Calculated properties

MoV$_3$(110) (Cmcm) (thickness t = 14.6 Å) was studied in DFT-HSE06, where its electron work function equals 4.0 eV.
Within DFT-PBEsol, ZrHf$_2$C$_3$(110) (I4/mmm) (thickness t = 9.3 Å) is found to have an electron work function of 4.1 eV.
A slab model of the (100) surface of Al$_5$Ni$_2$Ti (film thickness ~8 Å, plane indexed on the ordered lattice, Pt replacing the outermost Al atoms) was studied in DFT-HSE06, where its electron work function equals 4.7 eV.
A freestanding sheet of TiZrSe$_2$Te$_2$ (P2/m) (3 layers thick) was studied in rVV10, where its electron work function equals 5.2 eV.
Within MS1, Rh$_2$YAs$_2$(100) (P4/nmm) (thickness t = 6.2 Å) is found to have an electron work function of 4.1 eV.
Mo$_6$W(001) (I4/mmm) (thickness t = 11.0 Å) was studied in DFT-HSE06, where its electron work function equals 3.6 eV.
Within vdW-DF3-opt2, a slab model of the (110) surface of ScLa$_4$ (parent-cubic {100} orientation, thickness of about 8 Å, with replacement of the outermost lanthanum by yttrium) is found to have an electron work function of 3.1 eV.
Within rev-vdW-DF2, a slab model of the (100) surface of HfO$_2$ (approximately 7 Å thick, with Se on the outermost O sites) (remark: doubtful) is found to have an electron work function of 4.1 eV.
A slab model of the (100) surface of CuNiLaSi$_2$ (film thickness ~8 Å, plane indexed on the ordered lattice, Ag replacing the outermost Cu atoms) was studied in DFT-HSE06, where its electron work function equals 4.0 eV.
Within DFT-r2SCAN, the (110) surface of Sc2RhZn (Fm-3m) (11.5 Å film) is found to have an electron work function of 3.7 eV.
Within DFT-r2SCAN, InNiLa(10$\bar{1}$0) (P$\bar{6}$2m) (thickness t = 12.8 Å) is found to have an electron work function of 2.7 eV.
A slab model of the (001) surface of PtCa$_2$As$_2$ (film thickness ~10 Å, plane indexed on the ordered lattice, P replacing the outermost As atoms) was studied in DFT (LDA), where its electron work function equals 4.3 eV.
Within HSEsol, the (010) surface of Nb8Ir (Fmmm) (9.7 Å film) is found to have an electron work function of 3.9 eV.
Ti$_2$ZrHfAs$_2$(100) (I4mm) (thickness t = 5.6 Å) was studied in r2SCAN+SOC, where its electron work function equals 3.8 eV.
Within DFT-HSE06, AuRh$_2$Y$_2$(100) (P4/mbm) (thickness t = 10.7 Å) is found to have an electron work function of 3.1 eV.
AlZn$_2$PdPt$_2$Ti$_3$(010) (Amm2) (thickness t = 19.3 Å) was studied in DFT-r2SCAN, where its electron work function equals 4.5 eV.
Within DFT-r2SCAN, Ru$_2$CeP$_2$(100) (I4/mmm) (thickness t = 6.0 Å) (remark: doubtful: the cell's symmetry or starting geometry may have kept it from a lower structure) is found to have an electron work function of 4.1 eV.
Pt$_5$Co$_3$(110) (P4/mmm) (thickness t = 5.7 Å) was studied in HSEsol, where its electron work function equals 5.2 eV.
Rh$_2$V(100) (Pnma) (thickness t = 10.3 Å) was studied in r2SCAN+SOC, where its electron work function equals 4.4 eV.
Within HISS+SOC, NiHfGe$_2$(100) (P4/nmm) (thickness t = 7.6 Å) is found to have an electron work function of 4.3 eV.
Au$_6$SrBa$_2$(10$\bar{1}$0) (P6/mmm) (thickness t = 14.3 Å) was studied in HISS, where its electron work function equals 3.1 eV.
Within mBEEF, a slab model of the (110) surface of ScNaCs$_2$H$_6$ (approximately 9 Å thick, with I on the outermost H sites) is found to have an electron work function of 3.2 eV.
Within r2SCAN+SOC, Cu$_5$Pd$_7$(100) (C2/m) (thickness t = 7.2 Å) (remark: doubtful: the cells may differ in a second way, such as a distortion that only some of them made, so their differences needn't come from the stated change) is found to have an electron work function of 5.0 eV.
Within WC, a slab model of the (10$\bar{1}$1) surface of In$_4$AuNi$_2$ (slab thickness of about 7 Å, surface indexed in the ordered cell) is found to have an electron work function of 4.0 eV.